Computed values

compound & symmetry & case & functional & remark & result \\
\hline
amorphous In-Ga oxide (In:Ga = 2:1) & - & H atom (of a hydroxyl; nearest O at 1.004 and 2.71 Å; its O has Ga at 1.98 Å (which has 5 O), In at 2.11 Å (6 O), In at 2.22 Å (6 O); H at 1.287 Å) at two interstitial H from a split H2 (charge 0; as one H on metal and a hydroxyl; the metals nearest to either H are In at 1.7 Å, Ga at 2.5 Å, In at 2.7 Å, In at 2.8 Å and In at 3.0 Å) & DFT (r2SCAN) & such values missed their lab check, which had only other elements; a learned potential made the glass & C_Q (e²qQ/h) of ²H 0.198 MHz; quadrupolar asymmetry 0.01 \\
gaseous CaMe2 & - & name: dimethylcalcium & G0W0@ωB97X-D3(BJ)//ωB97X-D3(BJ) & - & negative of the energy of occupied level 1 relative to vacuum, counted from the highest, degenerate levels grouped 7.6 eV \\
RhSi & #62 & Ar$_\text{i}$ migration, in its equilibrium configuration Ar kicks out a host Si atom and occupies its site & DFT (r2SCAN) & not checked against measurements; the small cell strains the interstitial, raising its energy; the small cell strains the saddle, raising its energy; a lower path may have been missed & diffusion barrier along [010] without ZPE correction 1.51 eV; energy barrier to diffusion along [010] with zero-point correction 1.50 eV \\
gas-phase dissociative electron attachment e⁻ + CoCp(py) → Co(py)⁻ + Cp & - & py: pyridine & B2GP-PLYP-D3(BJ)//ωB97X-D3(BJ) & not checked against measurements; the double hybrid and the other functionals disagree; a ground state's spin is unsure & 0 K thermochemical threshold energy 3.56 eV \\
amorphous ternary oxide containing indium and zinc in a mole ratio of 1 to 5 & - & O atom (bonded to 1 In and 3 Zn; 3.26 Å from the defect) at an O vacancy (charge 0; the missing O was bonded to 4 Zn; nearest metals Zn at 1.6 Å, Zn at 1.7 Å, Zn at 1.8 Å, Zn at 2.5 Å and In at 3.0 Å) & HSE06 on r2SCAN geometries & such values missed their lab check; a learned potential made the glass; it may ionize in a larger cell; the sign means little, as η is near 1 & ¹⁷O quadrupolar coupling constant C_Q -2.32 MHz \\
reaction Ni(CH2CHCH2)(Cp)* → Ni(cyclo[CCHCHCHCH])(CH2CHCH2)* + H* on Al-terminated Ni2Al3(10-11) & - & - & optB88-vdW//rev-vdW-DF2 & the same calculation in rev-vdW-DF2 missed its lab check; the path may rise further; only an estimate, as no saddle converged & activation energy from the adsorbed reactant 0.02 eV; E$_{TS}$ − E(gas-phase reactant) -1.24 eV \\
amorphous SiO$_2$ surface with 4.1 OH groups per nm² & - & band of the symmetric Si-O stretch of O bonded to two Si (mixed with the skeletal bend at Si bonded to C, Cl and two O; the higher in wavenumber of 2 such; 3 modes per cell) at the reacting site after the step O-H* + O-Si(nPr)Cl2* → (O)2Si(nPr)Cl* + HCl (earlier: Si(nPr)Cl3 binds at O-H and loses Cl as HCl), A$_{cell}$ = 1.5 nm² & r2SCAN+rVV10 & such values missed their lab check in r2SCAN+rVV10; one small patch, and a learned potential made the glass; the product may have lower forms; less sure, as it couples to atoms that were held & harmonic wavenumber of the lowest mode in the band 785 cm-1; upper end of the band's harmonic frequency range 842 cm-1; harmonic frequency (E ⊥ surface) 797 cm-1; harmonic frequency for in-plane polarization 804 cm-1 \\
IrF$_6$* → IrF$_5$* + F* on Al/Ir-terminated IrAl(110) with 3.9 preadsorbed C$_2$H$_5$ per nm² & - & lateral cell area: 1.02 nm² & harmonic transition-state theory on rev-vdW-DF2 & this method missed its lab check on clean surfaces' barriers; may be too fast, as any rise to the separated fragments isn't counted & log₁₀ of the forward rate constant k$_f$ (s⁻¹) at 200 °C 12.4; log₁₀ of the forward rate constant k$_f$ (s⁻¹) at 300 °C 12.4; log₁₀ of the forward rate constant k$_f$ (s⁻¹) at 400 °C 12.5; log10 of the unblocked reaction probability per gas-surface encounter at 300 °C (no blocking by the layer) 0.0 \\
cubic AlAs & - & Ru interstitial defect (Ru$_\text{i}$), in the energetically most favorable arrangement on its migration route & DFT (r2SCAN) & not checked against measurements & elastic dipole P at charge 0, with P$_{ij}$ = P δ$_{ij}$ (positive for expansion of the host) 2.9 eV \\
transition state of the gas-phase ligand exchange Ru(Me-amd)2(CO)2 + SiH(CH3)3 → RuH(Me-amd)(CO)2 + Si(CH3)3(N(C(CH3)(NCH3))(CH3)) & - & singlet path; Me-amd: N,N'-dimethylacetamidinate & ωB97X-D3(BJ) & - & interatomic distance R(Ru-N) of the cleaving bond 2.10 Å; order of the breaking ruthenium-nitrogen bond from Mayer analysis 0.85; interatomic distance R(Si-H) of the cleaving bond 1.80 Å; order of the breaking silicon-hydrogen bond from Mayer analysis 0.33; Ru···H separation in the nascent bond 1.62 Å; MBO(Ru···H) for the bond being formed 0.56 \\
bixbyite In$_2$O$_3$ & #206 & defect pair of a Zr atom occupying an In lattice site and an O self-interstitial (Zr$_\text{In}$–O$_\text{i}$), lowest-energy structure taken separately for each charge & DFT (r2SCAN) & not checked against measurements & trace of the relaxation volume tensor for q = -1, E$_F$ at the VBM 6.9 Å^3; V$_{rel}$ (q = -1, E$_F$ = CBM) 1.5 Å^3; minimum dE_f/dε over defect orientations for biaxial tensile strain in the (001) plane, q = -1, E$_F$ at the VBM -77 meV/%; largest (most positive) strain derivative of the formation energy among defect orientations, (001) biaxial tension, charge state -1, Fermi level at the valence band maximum -69 meV/%; strain derivative of the defect formation energy for uniaxial stress along [110] (tensile strain positive), charge state -1, E$_F$ at the VBM, minimum over defect orientations -49 meV/%; maximum strain derivative of the defect formation energy over orientations, uniaxial tension along [110], charge state -1, Fermi level at the VBM 0 meV/% \\
amorphous Ga2O3 & - & O atom (bonded to 3 Ga at 1.86 to 1.95 Å), defect-free, quenched sample 5 & LAK on r2SCAN geometries & such values missed their lab check; a learned potential made the glass & ¹⁷O quadrupolar coupling constant C_Q 4.99 MHz \\
unsupported (001) nanosheet comprising 6 cationic layers of orthorhombic Pca21-ZrO$_2$ & - & polar c axis, 1×2 cell, 2 OH⁻ on the P+ face and 2 H⁺ on the P− face, 2 Nd_Zr + 1 V_O per 53 Å² cell, Nd in the outermost cation layer of the P+ face & PBEsol on r2SCAN+rVV10 geometries & not checked against measurements; includes a lasting rearrangement of the host; sensitive to the arrangement of H & doping-induced change in the vacuum level difference (positive polar surface minus negative polar surface) -0.29 eV \\
a-InGaZnO$_4$ (cooling rate 270 K/ps) & - & Zn atom (bonded to 4 O; 3.91 Å from the defect) at an O vacancy holding one H (charge -1; as H on metal; the missing O was bonded to 1 In, 1 Ga and 2 Zn; nearest metals Ga at 1.7 Å, Zn at 1.9 Å, In at 2.1 Å, Zn at 2.2 Å and Zn at 3.4 Å) & DFT (r2SCAN) & not checked against measurements; a learned potential made the glass; metals trap two of the electrons, and in HSE06 such forms are almost never as stable as charge +1; without the cell's charged background, about 0.2 eV higher per unit of positive charge; with the core hole its sign may differ & Zn 1s binding energy shift in the initial-state approximation, relative to the Zn mean in the pristine film 0.55 eV; Zn 1s binding energy shift without final-state effects, relative to the same atom in the absence of the defect 0.05 eV \\
Si on the Ir site at the coincidence interface between IrAl(110) and O-terminated α-quartz SiO$_2$(0001) & - & A = 1.27 nm² per solute, coincidence lattice of 10:6 surface meshes, azimuthal rotation 0°, SiO$_2$ strained by 1.4% and -0.6% & DFT (r2SCAN) & not checked against measurements; an idealized interface, with no sites tried inside the SiO2; the partner has distorted; the host has moments that may be an artifact; a lower, rearranged form isn't counted; the conductor would break within itself first; the fracture surfaces are metastable; the bare oxygen-rich face may have a lower form & free surface segregation energy, bulk IrAl substitutional site → IrAl fracture surface (negative when surface-bound) -4.93 eV \\
amorphous ternary oxide containing indium and zinc in a mole ratio of 2 to 1 & - & O atom (bonded to 3 In; to 4 In without the defect; 2.73 Å from the defect) at an O vacancy (charge +2; the missing O was bonded to 3 In and 1 Zn; nearest metals Zn at 2.1 Å, In at 2.4 Å, In at 2.5 Å, In at 3.0 Å and Zn at 3.7 Å) & LAK on r2SCAN geometries & such values missed their lab check; a learned potential made the glass; includes a lasting rearrangement of the glass & ¹⁷O quadrupolar coupling constant C_Q 4.03 MHz \\